a-Al2O3 (7.2 OH/nm²), reaction C6H4N3* + H* → benzotriazole at a full inhibitor layer of benzotriazole (bound by benzotriazole + OH* → C6H4N3* + H2O; 3.6 per nm²), surface cell area 1.11 nm² by r²SCAN+rVV10 (remark: one patch of a glass that a learned potential made; other bonds change too; the slab has a lower form) => d_TS(H–N) of the bond formed in the reaction 1.28 angstrom, d_TS(O–H) of the bond cleaved in the reaction 1.20 angstrom, d_TS(N–Al) of the bond cleaved in the reaction 2.02 angstrom, TS imaginary frequency (lower bound) 670 1/cm, zero-point vibrational energy correction to the reaction barrier -0.11 eV
a-SiO2 (4.1 OH/nm²), reaction O-H* + SiH3(NSi2H6) → O-SiH3* + disilazane, surface cell area 1.45 nm² by r²SCAN+rVV10 (remark: one patch of a glass that a learned potential made; the slab has a lower form) => d_TS(H–N) of the bond formed in the reaction 1.04 angstrom, d_TS(Si–O) of the bond formed in the reaction 2.31 angstrom, d_TS(H–O) of the bond formed in the reaction 1.17 angstrom, shorter of the two scissile oxygen–hydrogen bond distances at the transition state 1.22 angstrom, longer of the two scissile O–H bond lengths in the TS geometry 1.85 angstrom, d_TS(Si–N) of the bond cleaved in the reaction 1.86 angstrom
a-InGaZnO4 with 6.9 OH/nm², reaction O-H* + O-SiH2(NEt2)* → (O)2SiH2* + HNEt2 (later ligand exchange; following O-H* + SiH2(NEt2)2 → O-SiH2(NEt2)* + HNEt2; the grafted Si is bonded to one O of the surface), 1.16 nm² supercell by r²SCAN+rVV10 (remark: one patch of a glass that a learned potential made) => transition-state interatomic distance of the H–N bond made in the reaction 1.04 angstrom, transition-state interatomic distance of the Si–O bond made in the reaction 2.04 angstrom, TS bond length of the O–H bond that is cleaved 1.84 angstrom, TS bond length of the Si–N bond that is cleaved 1.98 angstrom, lower bound on ν_imag at the transition state 68 1/cm
β-phase Si3N4(0001) with surface group densities of 6.0 nm⁻² (NH2) and 6.0 nm⁻² (NH), reaction N-H* + Sn(NMe2)4 → N-Sn(NMe2)3* + HNMe2 (first ligand exchange), 1.50 nm² supercell by r²SCAN+rVV10 => transition-state interatomic distance of the H–N bond made in the reaction 1.25 angstrom, transition-state interatomic distance of the Sn–N bond made in the reaction 2.33 angstrom, TS bond length of the N–H bond that is cleaved 1.35 angstrom, TS bond length of the Sn–N bond that is cleaved 2.21 angstrom, lower bound on ν_imag at the transition state 1160 1/cm
bare Ir(111) facet, reaction NH3 → NH2* + H* (dissociative adsorption), 1.02 nm² supercell by r²SCAN+rVV10 => TS bond length of the H–N bond that is cleaved 1.67 angstrom, lower bound on ν_imag at the transition state 823 1/cm
AlN(0001) with θ(NH2) = 0.75 and θ(NH3) = 0.25 per top-layer Al atom, reaction N-H* + SiMe3(NMe2) → N-SiMe3* + HNMe2 (SiMe3(NMe2) = (dimethylamino)trimethylsilane), surface cell area 1.00 nm² by r²SCAN+rVV10 (remark: the polar slab has an unscreened field) => d_TS(H–N) of the bond formed in the reaction 1.03 angstrom, d_TS(Si–N) of the bond formed in the reaction 2.18 angstrom, d_TS(N–H) of the bond cleaved in the reaction 2.61 angstrom, d_TS(Si–N) of the bond cleaved in the reaction 2.12 angstrom, TS imaginary frequency (lower bound) 132 1/cm, zero-point energy correction to the transition-state energy relative to the separated reactants 0.14 eV
bare Mo(110) facet, reaction aniline → NHPh* + H* (dissociative adsorption), 1.12 nm² supercell by r²SCAN+rVV10 => TS bond length of the H–N bond that is cleaved 1.40 angstrom, lower bound on ν_imag at the transition state 1365 1/cm
TiN(100) (clean surface), reaction Hf(MeCp)2Me(OMe) → C14H19HfO* + H* (by C-H scission, with the H going to the surface's N; Hf(MeCp)2Me(OMe) = methoxo(methyl)bis(methylcyclopentadienyl)hafnium), surface cell area 1.16 nm² by r²SCAN+rVV10 => d_TS(H–N) of the bond formed in the reaction 1.24 angstrom, d_TS(C–H) of the bond cleaved in the reaction 1.57 angstrom, TS imaginary frequency (lower bound) 1177 1/cm